Calculations on a 2D sheet of GeBiSbSe₄ (R3m) (1 ML) with rSCAN (remark: doubtful) yield an ionization potential of 5.14 eV.